DFT results

Calculations on cubic Ru3Ta (Pm-3m) with PBEsol with spin–orbit coupling yield an electron-phonon resistivity at 300 K of 13 micro-ohm cm.
With r2SCAN, we obtain for orthorhombic NiTiAs (Pnma) an electron-phonon resistivity at 300 K of 99 micro-ohm cm.
With PBEsol, we obtain for tetragonal Pd9Mn7 (I4/mmm) an electron-phonon resistivity at 300 K of 13 micro-ohm cm.
With PBEsol, we obtain for tetragonal Pt4Co5 (I4/mmm) an electron-phonon resistivity at 300 K of 6 micro-ohm cm.
Calculations on hexagonal ZnCaGe (P-6m2) with r2SCAN yield an electron-phonon resistivity at 300 K of 120 micro-ohm cm.
Calculations on A7 P (R-3m) with r2SCAN yield an electron-phonon resistivity at 300 K of 39 micro-ohm cm.
Calculations on tetragonal AgPrSb2 (P4/nmm) with r2SCAN yield an electron-phonon resistivity at 300 K of 24 micro-ohm cm.
With r2SCAN, we obtain for hexagonal hafnium (P6_3/mmc) an electron-phonon resistivity at 300 K of 52 micro-ohm cm. Measurements on Hf (hcp, P63/mmc) find a resistivity of 30.6 μΩ cm.